DFT results

HSE06 ΔSCF on r²SCAN geometries run on non-crystalline InGaZnO4, In atom (neighbours O at 2.12, 2.19, 2.20, 2.21 and 2.26 Å; H at 2.06 Å; nearest metal In at 3.22 Å; 2.06 Å from the defect) at interstitial H (charge -1; as H on metal; nearest metals In at 2.1 Å, In at 2.1 Å, Zn at 2.7 Å, Ga at 2.7 Å and In at 2.7 Å) (remark: not checked against measurements; a learned potential made the glass; usually not the lowest form at this charge; without the cell's charged background, about 0.2 eV higher per unit of positive charge) finished: In 3d binding energy relative to the average for indium in the defect-free film = 0.11 eV
r²SCAN ΔSCF run on amorphous indium gallium zinc oxide with an atomic ratio of In:Ga:Zn = 10:1:1, In atom (neighbours O at 2.12, 2.18, 2.19, 2.19 and 2.44 Å; H at 1.78 Å; nearest metal Ga at 3.19 Å; 1.78 Å from the defect) at interstitial H (charge -1; as H on metal; nearest metals In at 1.8 Å, In at 2.0 Å, Ga at 3.2 Å, In at 3.3 Å and Zn at 3.5 Å) (remark: not checked against measurements; a learned potential made the glass; usually not the lowest form at this charge; without the cell's charged background, about 0.2 eV higher per unit of positive charge) finished: In 3d binding energy relative to the average for indium in the defect-free film = -0.28 eV
HSE06 ΔSCF on r²SCAN geometries run on amorphous indium zinc oxide with an atomic In:Zn ratio of 1:3, In atom (neighbours O at 2.09, 2.13, 2.19, 2.20 and 2.28 Å; H at 2.00 Å; nearest metal Zn at 2.82 Å; 2.0 Å from the defect) at interstitial H (charge -1; as H on metal; nearest metals In at 2.0 Å, In at 2.1 Å, Zn at 2.4 Å, Zn at 2.6 Å and Zn at 2.7 Å) (remark: not checked against measurements; a learned potential made the glass; usually not the lowest form at this charge; without the cell's charged background, about 0.2 eV higher per unit of positive charge) finished: In 3d binding energy relative to the average for indium in the defect-free film = -0.41 eV
LAK ΔSCF on r²SCAN geometries run on amorphous In-Ga-Zn oxide (In:Ga:Zn = 2:1:1), In atom (with a share of the trapped electrons; neighbours O at 2.11, 2.17, 2.28, 2.40 and 2.44 Å; nearest metal Zn at 2.81 Å; 2.78 Å from the defect) at interstitial H (charge -1; as a hydroxyl; nearest metals Ga at 2.3 Å, Zn at 2.5 Å, In at 2.7 Å, In at 2.8 Å and Zn at 2.8 Å) (remark: not checked against measurements; a learned potential made the glass; it may ionize in a larger cell; metals trap two of the electrons, and in HSE06 such forms are almost never as stable as charge +1; includes a lasting rearrangement of the glass; without the cell's charged background, about 0.2 eV higher per unit of positive charge) finished: In 3d binding energy relative to the average for indium in the defect-free film = -0.07 eV
HSE06 ΔSCF on r²SCAN geometries run on amorphous indium zinc oxide with an atomic In:Zn ratio of 1:1, In atom (with a share of the trapped electrons; neighbours O at 2.15, 2.19 and 2.26 Å; nearest metal In at 2.97 Å; 1.96 Å from the defect) at an O vacancy (charge 0; the missing O was bonded to 3 In and 1 Zn; nearest metals In at 2.0 Å, In at 2.4 Å, Zn at 2.6 Å, In at 2.8 Å and Zn at 3.4 Å) (remark: not checked against measurements; a learned potential made the glass) finished: In 3d binding energy relative to the average for indium in the defect-free film = -0.21 eV
LAK ΔSCF on r²SCAN geometries run on amorphous indium gallium zinc oxide with an atomic ratio of In:Ga:Zn = 2:2:1, In atom (neighbours O at 2.01, 2.07, 2.12, 2.19 and 2.32 Å; nearest metal In at 3.19 Å), quenched sample no. 7, free of defects (remark: not checked against measurements; a learned potential made the glass) finished: In 3d binding energy relative to the average for indium in the defect-free film = 0.18 eV
LAK ΔSCF on r²SCAN geometries run on amorphous indium gallium zinc oxide with an atomic ratio of In:Ga:Zn = 1:1:4, In atom (with a share of the trapped electrons; neighbours O at 2.16, 2.24 and 2.33 Å; nearest metal Zn at 2.65 Å; 4.11 Å from the defect) at an O vacancy holding one H (charge -1; as H on metal; the missing O was bonded to 1 Ga and 3 Zn; nearest metals Ga at 1.7 Å, Zn at 2.0 Å, Zn at 2.5 Å, Zn at 2.6 Å and Zn at 3.3 Å) (remark: not checked against measurements; a learned potential made the glass; it may ionize in a larger cell; metals trap two of the electrons, and in HSE06 such forms are almost never as stable as charge +1; includes a lasting rearrangement of the glass; without the cell's charged background, about 0.2 eV higher per unit of positive charge) finished: In 3d binding energy relative to the average for indium in the defect-free film = -0.31 eV
PBEsol ΔSCF on HSE06 geometries run on amorphous Al2O3 on amorphous InGaZnO4, In atom (bonded to 4 O at 2.07 to 2.25 Å; 2.3 Å from the defect's centre; 5.9 Å into the amorphous InGaZnO4 from the interface) at an O vacancy (charge +2; 6.4 Å into the amorphous InGaZnO4 from the interface) in a stack (remark: atoms' shifts narrowly missed their lab check; one small model of the interface; includes a wider rearrangement of the stack; atoms move off their sites; the defect has rebonded away from its first site) finished: defect-induced shift in the In 3d binding energy of the same atom = 0.75 eV, In 3d initial-state shift referenced to the same atom without the defect = 0.82 eV, final-state relaxation contribution to the In 3d BE shift vs. the same atom with no defect = -0.07 eV
r²SCAN ΔSCF run on amorphous indium gallium zinc oxide with an atomic ratio of In:Ga:Zn = 3:1:1, In atom (with a share of the trapped electrons; neighbours O at 2.08, 2.26, 2.30 and 2.30 Å; nearest metal Zn at 2.89 Å; 1.92 Å from the defect) at an O vacancy (charge 0; the missing O was bonded to 2 In and 1 Zn; nearest metals In at 1.7 Å, Zn at 1.8 Å, In at 1.9 Å, In at 3.3 Å and Zn at 3.3 Å) (remark: not checked against measurements; a learned potential made the glass; it may ionize in a larger cell; includes a lasting rearrangement of the glass) finished: In 3d binding energy relative to the average for indium in the defect-free film = -0.79 eV
LAK ΔSCF on r²SCAN geometries run on amorphous In-Ga oxide (In:Ga = 1:2), metal with a share of the trapped electrons at an O vacancy (charge 0) (remark: not checked against measurements; a learned potential made the glass; some sites include a lasting rearrangement of the glass) finished: average In 3d binding energy shift for 8 sites occupied by In, with respect to the In average in the defect-free film = -0.36 eV, In 3d BE shift vs. the defect-free film's In mean (lowest of 8 In sites) = -0.71 eV, XPS binding-energy shift of In 3d from the indium average in the defect-free film (highest value among 8 sites where the probed atom is In) = 0.03 eV, dispersion (1 s.d.) of indium 3d core-level shifts among the 8 such sites occupied by indium = 0.24 eV, In 3d ⟨ΔE_b⟩ over the 3 sites with bonds to 3 O (zero at the mean In binding energy of the film without defects) = -0.22 eV, In 3d ⟨ΔE_b⟩ over the 4 sites with bonds to 4 O (zero at the mean In binding energy of the film without defects) = -0.38 eV
HSE06 ΔSCF on r²SCAN geometries run on amorphous In2O3, In atom (neighbours O at 2.11, 2.14, 2.14, 2.16 and 2.43 Å; H at 1.89 Å; nearest metal In at 3.23 Å; 1.89 Å from the defect) at interstitial H (charge -1; as H on metal; nearest metals In at 1.9 Å, In at 1.9 Å, In at 2.6 Å, In at 2.6 Å and In at 3.8 Å) (remark: not checked against measurements; a learned potential made the glass; usually not the lowest form at this charge; without the cell's charged background, about 0.2 eV higher per unit of positive charge) finished: In 3d binding energy relative to the average for indium in the defect-free film = -0.29 eV
HSE06 ΔSCF on r²SCAN geometries run on amorphous indium gallium oxide with an atomic In:Ga ratio of 3:1, In atom (with a share of the trapped electrons; neighbours O at 2.09, 2.26, 2.29 and 2.35 Å; nearest metal Ga at 2.75 Å; 3.53 Å from the defect) at interstitial H (charge -1; as a hydroxyl; nearest metals In at 2.6 Å, Ga at 2.8 Å, Ga at 2.8 Å, In at 2.9 Å and Ga at 3.0 Å) (remark: not checked against measurements; a learned potential made the glass; it may ionize in a larger cell; metals trap two of the electrons, and in HSE06 such forms are almost never as stable as charge +1; without the cell's charged background, about 0.2 eV higher per unit of positive charge) finished: In 3d binding energy relative to the average for indium in the defect-free film = -0.75 eV
LAK ΔSCF on r²SCAN geometries run on amorphous indium gallium zinc oxide with an atomic ratio of In:Ga:Zn = 2:1:2, In atom (neighbours O at 2.08, 2.13, 2.19, 2.26, 2.28 and 2.29 Å; nearest metal Ga at 3.00 Å; 3.1 Å from the defect) at interstitial H (charge +1; as a hydroxyl; nearest metals Ga at 2.3 Å, Ga at 2.3 Å, Zn at 2.7 Å, In at 2.8 Å and Zn at 3.0 Å) (remark: not checked against measurements; a learned potential made the glass; without the cell's charged background, about 0.2 eV higher per unit of positive charge) finished: In 3d binding energy relative to the average for indium in the defect-free film = -0.10 eV
r²SCAN ΔSCF run on amorphous indium gallium zinc oxide with an atomic ratio of In:Ga:Zn = 1:3:6, metal with a share of the trapped electrons at interstitial H (charge -1; with two electrons trapped on metals) (remark: not checked against measurements; a learned potential made the glass; without the cell's charged background, about 0.2 eV higher per unit of positive charge; some sites may ionize in a larger cell; some sites include a lasting rearrangement of the glass; most sites are probably less stable than at charge +1) finished: average In 3d binding energy shift for 11 sites occupied by In, with respect to the In average in the defect-free film = -0.50 eV, In 3d BE shift vs. the defect-free film's In mean (lowest of 11 In sites) = -1.02 eV, XPS binding-energy shift of In 3d from the indium average in the defect-free film (highest value among 11 sites where the probed atom is In) = -0.02 eV, average Zn 2p binding energy shift for 10 sites occupied by Zn, with respect to the Zn average in the defect-free film = -0.10 eV, Zn 2p BE shift vs. the defect-free film's Zn mean (lowest of 10 Zn sites) = -1.06 eV, XPS binding-energy shift of Zn 2p from the zinc average in the defect-free film (highest value among 10 sites where the probed atom is Zn) = 0.42 eV
r²SCAN ΔSCF run on amorphous In-Ga-Zn oxide (In:Ga:Zn = 4:2:3), In atom (neighbours O at 2.19, 2.19, 2.20, 2.23 and 2.24 Å; H at 1.83 Å; nearest metal Ga at 2.95 Å; 1.83 Å from the defect) at an O vacancy holding one H (charge -1; as H on metal; the missing O was bonded to 3 In; nearest metals In at 1.4 Å, In at 2.1 Å, In at 2.3 Å, Zn at 2.9 Å and Zn at 3.3 Å) (remark: not checked against measurements; a learned potential made the glass; it may ionize in a larger cell; metals trap two of the electrons, and in HSE06 such forms are almost never as stable as charge +1; without the cell's charged background, about 0.2 eV higher per unit of positive charge) finished: In 3d binding energy relative to the average for indium in the defect-free film = -0.28 eV
r²SCAN ΔSCF run on amorphous indium gallium oxide with an atomic In:Ga ratio of 1:1, In atom (neighbours O at 2.09, 2.14, 2.14, 2.19 and 2.28 Å; nearest metal In at 3.03 Å; 3.03 Å from the defect) at interstitial H (charge +1; as a hydroxyl; nearest metals In at 2.6 Å, In at 2.7 Å, In at 2.7 Å, In at 3.0 Å and Ga at 3.0 Å) (remark: not checked against measurements; a learned potential made the glass; includes a lasting rearrangement of the glass; without the cell's charged background, about 0.2 eV higher per unit of positive charge) finished: In 3d binding energy relative to the average for indium in the defect-free film = 0.71 eV
HSE06 ΔSCF on r²SCAN geometries run on amorphous indium gallium zinc oxide with an atomic ratio of In:Ga:Zn = 1:3:2, In atom (neighbours O at 2.11, 2.15, 2.19, 2.20, 2.24 and 2.28 Å; nearest metal Ga at 3.01 Å), quenched sample no. 5, free of defects (remark: not checked against measurements; a learned potential made the glass) finished: In 3d binding energy relative to the average for indium in the defect-free film = 0.07 eV
r²SCAN ΔSCF run on amorphous indium zinc oxide with an atomic In:Zn ratio of 5:1, In atom (with a share of the trapped electrons; neighbours O at 2.13, 2.25, 2.26 and 2.40 Å; nearest metal In at 2.89 Å; 1.94 Å from the defect) at an O vacancy holding one H (charge -1; as H on metal; the missing O was bonded to 3 In; nearest metals In at 1.9 Å, In at 2.0 Å, In at 2.4 Å, In at 2.7 Å and Zn at 4.0 Å) (remark: not checked against measurements; a learned potential made the glass; the structure isn't a minimum in HSE06; it may ionize in a larger cell; metals trap two of the electrons, and in HSE06 such forms are almost never as stable as charge +1; without the cell's charged background, about 0.2 eV higher per unit of positive charge) finished: In 3d binding energy relative to the average for indium in the defect-free film = -0.38 eV
HSE06 ΔSCF run on amorphous InGaZnO4 capped with amorphous SiO2 (model no. 2), In atom (bonded to 5 O at 2.04 to 2.47 Å and 1 F at 2.19 Å; bonded to the added F; at the interface) at an O vacancy with added 2 F (charge 0; 2.0 Å into the amorphous InGaZnO4 from the interface) in a stack (remark: atoms' shifts narrowly missed their lab check; one small model of the interface) finished: ΔBE(In 3d) vs. the interior mean of defect-free amorphous InGaZnO4 = 0.35 eV
HSE06 ΔSCF on r²SCAN geometries run on amorphous indium gallium zinc oxide with an atomic ratio of In:Ga:Zn = 3:1:2, In atom (with a share of the trapped electrons; neighbours O at 2.10, 2.12, 2.13 and 2.42 Å; nearest metal In at 2.67 Å; 2.7 Å from the defect) at interstitial H (charge -1; as a hydroxyl; nearest metals Zn at 2.5 Å, Ga at 2.6 Å, Zn at 2.6 Å, Zn at 2.6 Å and In at 2.7 Å) (remark: not checked against measurements; a learned potential made the glass; it may ionize in a larger cell; metals trap two of the electrons, and in HSE06 such forms are almost never as stable as charge +1; includes a lasting rearrangement of the glass; without the cell's charged background, about 0.2 eV higher per unit of positive charge) finished: In 3d binding energy relative to the average for indium in the defect-free film = -0.15 eV
LAK ΔSCF on r²SCAN geometries run on amorphous indium zinc oxide with an atomic In:Zn ratio of 1:5, In atom (with a share of the trapped electrons; neighbours O at 2.10, 2.14, 2.17 and 2.18 Å; nearest metal Zn at 2.79 Å; 4.47 Å from the defect) at interstitial H (charge -1; as a hydroxyl; nearest metals Zn at 2.3 Å, Zn at 2.3 Å, In at 2.5 Å, Zn at 2.6 Å and Zn at 2.6 Å) (remark: not checked against measurements; a learned potential made the glass; it may ionize in a larger cell; metals trap two of the electrons, and in HSE06 such forms are almost never as stable as charge +1; includes a lasting rearrangement of the glass; without the cell's charged background, about 0.2 eV higher per unit of positive charge) finished: In 3d binding energy relative to the average for indium in the defect-free film = -0.86 eV
PBEsol ΔSCF on HSE06 geometries run on amorphous In3GaZn2O8 capped with amorphous HfO2, In atom (bonded to 5 O at 2.08 to 2.20 Å; 2.2 Å from the defect's centre; 2.4 Å into the amorphous In3GaZn2O8 from the interface) at an O vacancy (charge 0; 1.6 Å into the amorphous In3GaZn2O8 from the interface) in a stack (remark: atoms' shifts narrowly missed their lab check; one small model of the interface) finished: ΔBE(In 3d) vs. the interior mean of defect-free amorphous In3GaZn2O8 = -0.20 eV, In 3d ΔBE (initial-state part, ref. mean BE inside a-In3GaZn2O8 without the defect) = 0.25 eV, screening contribution to the In 3d binding-energy shift with respect to the average inside the a-In3GaZn2O8 without the defect = -0.45 eV
LAK ΔSCF on r²SCAN geometries run on amorphous In-Ga-Zn oxide (In:Ga:Zn = 1:1:2), In atom (with a share of the trapped electrons; neighbours O at 2.13, 2.16, 2.22 and 2.28 Å; nearest metal In at 2.94 Å; 2.8 Å from the defect) at interstitial H (charge -1; as a hydroxyl; nearest metals Zn at 2.3 Å, In at 2.5 Å, In at 2.8 Å, Zn at 2.8 Å and Ga at 3.1 Å) (remark: not checked against measurements; a learned potential made the glass; it may ionize in a larger cell; metals trap two of the electrons, and in HSE06 such forms are almost never as stable as charge +1; includes a lasting rearrangement of the glass; without the cell's charged background, about 0.2 eV higher per unit of positive charge) finished: In 3d binding energy relative to the average for indium in the defect-free film = -0.79 eV
r²SCAN ΔSCF run on amorphous indium gallium zinc oxide with an atomic ratio of In:Ga:Zn = 4:1:1, In atom (neighbours O at 2.04, 2.12, 2.12 and 2.31 Å; H at 1.87 Å; nearest metal Zn at 3.19 Å; 1.87 Å from the defect) at an O vacancy holding one H (charge +1; as H on metal; the missing O was bonded to 3 In and 1 Zn; nearest metals In at 2.0 Å, In at 2.2 Å, Zn at 2.3 Å, In at 2.4 Å and Zn at 3.2 Å) (remark: not checked against measurements; a learned potential made the glass; without the cell's charged background, about 0.2 eV higher per unit of positive charge) finished: In 3d binding energy relative to the average for indium in the defect-free film = 0.19 eV